Computed values

| Crystal | Symmetry | System | Method | Result |
|---|---|---|---|---|
| orthorhombic Au-Cu compound Au3Cu5 | Cmmm, no. 65 | under 6 GPa | DFT (r2SCAN) | density of states within about 0.2 eV of the Fermi level 0.276 states/eV per atom |
| rhombohedral Nb-V-Al compound Nb2V3Al | R-3m, no. 166 | - | r2SCAN+SOC | density of states within about 0.2 eV of the Fermi level 0.998 states/eV per atom |
| La2AgSi | Fm-3m | - | WC | density of states within about 0.2 eV of the Fermi level 0.978 states/eV per atom; mean Fermi velocity 2.461 10⁵ m/s |
| tetragonal barium yttrium oxide (Ba2YO4) | I4/mmm, no. 139 | cell parameters taken from Ba2InO4 | AM05 | density of states within about 0.2 eV of the Fermi level 1.157 states/eV per atom |